First-principles data

Within r2SCAN meta-GGA, Zr3Ta4C7 (space group P-1) is found to have a density of states within about 0.4 eV of the Fermi level of 0.254 states/eV per atom.

A tungsten-for-vanadium substitution (site 2 of 2) in Ta3NbV2C6 (space group P3m1) (1-in-8 replacement) was studied in HSE06 hybrid DFT (remark: doubtful: the cells may differ in a second way, such as a distortion that only some of them made, so their differences needn't come from the stated change), where its density of states within about 0.4 eV of the Fermi level equals 0.270 states/eV per atom.

Within HSE06 hybrid DFT, a neutral platinum vacancy (site 1 of 3) in Ca2Pt4Zn3Ga (space group P-4m2) (simulation box of 30 atoms) is found to have a density of states within about 0.4 eV of the Fermi level of 0.290 states/eV per atom.

Within r2SCAN meta-GGA, a neutral aluminum-on-yttrium antisite defect in ordered YGa1.5Al1.5 (space group Pmmm) (simulation box of 32 atoms) is found to have a density of states within about 0.4 eV of the Fermi level of 0.366 states/eV per atom.

Within HSE12, a vanadium-for-titanium substitution in TiNb2Cu (space group P4mm) (1-in-8 replacement) is found to have a density of states within about 0.4 eV of the Fermi level of 0.659 states/eV per atom.

Au5AgSi (space group P4/mmm) was studied in HSE06 hybrid DFT, where its density of states within about 0.4 eV of the Fermi level equals 0.261 states/eV per atom.

MoPt4Ni3 (space group C2/m) was studied in vdW-DF2, where its density of states within about 0.4 eV of the Fermi level equals 1.402 states/eV per atom and its largest spin moment on one atom equals 0.000 μB.

An arsenic-for-antimony substitution in Y2SbTe (space group P4/mmm) (1-in-8 replacement) was studied in BEEF-vdW (remark: doubtful), where its density of states within about 0.4 eV of the Fermi level equals 0.389 states/eV per atom.

Within AM05, a boron-for-oxygen substitution in La2BiO2 (space group I4/mmm) (25% B doping) is found to have a density of states within about 0.4 eV of the Fermi level of 0.323 states/eV per atom.

Within DFT (PBEsol), an indium-for-aluminum substitution in cubic Laves phase LaAl2 (space group Fd-3m) (1-in-16 replacement) is found to have a density of states within about 0.4 eV of the Fermi level of 0.626 states/eV per atom.

Ti2MoC3 (space group Pnma) was studied in r2SCAN+rVV10, where its density of states within about 0.4 eV of the Fermi level equals 0.329 states/eV per atom.

Within r2SCAN+D3(BJ)-ATM, La4Al3O10 (space group I4/mmm) is found to have a density of states within about 0.4 eV of the Fermi level of 0.150 states/eV per atom.

A neutral scandium-on-indium antisite defect in ScIr2In (space group Fm-3m) (simulation box of 32 atoms) was studied in vdW-DF3-opt2 (remark: doubtful: the average over energy may be far from the value at the Fermi level itself, and can even change the other way), where its density of states within about 0.4 eV of the Fermi level equals 0.328 states/eV per atom.

Within r2SCAN+D3(BJ)-ATM, a titanium-for-scandium substitution (9-fold site) in Sc5Si2Sb (space group Fmmm) (1-in-20 replacement) is found to have a density of states within about 0.4 eV of the Fermi level of 0.825 states/eV per atom, a spin polarisation near the Fermi level of 29.64 %, a net spin moment of the cell of 10.18 μB and a largest spin moment on one atom of 1.021 μB.

A nickel-for-copper substitution (next to 3 Ag and 9 Cu) in Co2AgCu3 (space group P3m1) (8.33% Ni doping) was studied in HISS (remark: doubtful: the cells may be in different spin or electronic states, so their differences needn't come from the stated change), where its density of states within about 0.4 eV of the Fermi level equals 0.235 states/eV per atom, its spin polarisation near the Fermi level equals -12.41 %, its net spin moment of the cell equals 15.81 μB and its largest spin moment on one atom equals 2.283 μB.

Within BEEF-vdW, AgCu (space group R-3m) is found to have a density of states within about 0.4 eV of the Fermi level of 0.293 states/eV per atom.

Pd substituting for Si in ThSi2-type YSi2 (space group I41/amd) (1 in 20) was studied in r2SCAN+D3(BJ)-ATM, where its density of states within about 0.4 eV of the Fermi level equals 0.395 states/eV per atom.

An oxygen-for-boron substitution in TiMoB4 (space group P6/mmm) (1-in-16 replacement) was studied in HSEsol, where its density of states within about 0.4 eV of the Fermi level equals 0.236 states/eV per atom.

Within HSE06 hybrid DFT, ordered RuGe0.5Si0.5 (space group Fm-3m) is found to have a density of states within about 0.4 eV of the Fermi level of 0.120 states/eV per atom.

1T-NbSe2 (space group P-3m1) was studied in DFT-LDA, where its density of states within about 0.4 eV of the Fermi level equals 0.544 states/eV per atom.

Within BLYP, a neutral Hg vacancy in MgSn2HgTe4 (space group P2/m) (32-atom cell) is found to have a density of states within about 0.4 eV of the Fermi level of 0.265 states/eV per atom.

Within r2SCAN meta-GGA, a silver-for-palladium substitution (site 1 of 2) in Sr8Pd5Au (space group I-4) (10% Ag doping) is found to have a density of states within about 0.4 eV of the Fermi level of 0.489 states/eV per atom.

Within DFT (PBEsol), an aluminum-for-platinum substitution (6-fold site) in Ba3Pt7Ga2 (space group C2/m) (1-in-21 replacement) is found to have a density of states within about 0.4 eV of the Fermi level of 0.379 states/eV per atom.

monoclinic Pt3Si was studied in TM, where its density of states within about 0.4 eV of the Fermi level equals 0.327 states/eV per atom.

Within SOGGA11, a neutral palladium vacancy (site 1 of 4) in Pt2Pd8Sn (space group P-1) (simulation box of 33 atoms) is found to have a density of states within about 0.4 eV of the Fermi level of 1.144 states/eV per atom.

A neutral Zr-on-Ir antisite in Zr3IrN (space group Cmcm) (30-atom cell) was studied in HSEsol, where its density of states within about 0.4 eV of the Fermi level equals 0.443 states/eV per atom.

A silver-for-gold substitution in Ba2Au (space group P-3m1) (1-in-9 replacement) was studied in DFT (PBEsol), where its density of states within about 0.4 eV of the Fermi level equals 0.817 states/eV per atom.

Within BEEF-vdW, Au8Ag3Ga2 (space group Cmmm) is found to have a density of states within about 0.4 eV of the Fermi level of 0.312 states/eV per atom.

Within DFT-LDA, YSc2RhAl3Si2 (space group Amm2) is found to have a density of states within about 0.4 eV of the Fermi level of 0.352 states/eV per atom.

Within DFT-LDA, a neutral Sc-on-Bi antisite in Sc4SnBiN2 (space group P-6m2) (32-atom cell) is found to have a density of states within about 0.4 eV of the Fermi level of 0.543 states/eV per atom.

Within DFT (PBEsol), a neutral Sn vacancy in V6SnGe (space group Pm-3) (32-atom cell) is found to have a density of states within about 0.4 eV of the Fermi level of 1.383 states/eV per atom.

Within HSEsol, a germanium-for-aluminum substitution (10-fold site) in τ4-FeAl3Si2 (space group Pbcn) (1-in-12 replacement) (remark: doubtful) is found to have a density of states within about 0.4 eV of the Fermi level of 0.205 states/eV per atom.